Compound	System	Functional	Remark	Shortest non-bonded adsorbate F to surface H distance [Å]	Maximum change in C–F bond length upon adsorption [Å]
CF4 adsorbed on α-cristobalite SiO2(101) with 2.4 OSiMe3 and 2.4 OH per nm²	coverage 0.61 per nm², intact	r²SCAN+rVV10	one of several forms of this termination	2.35	-0.006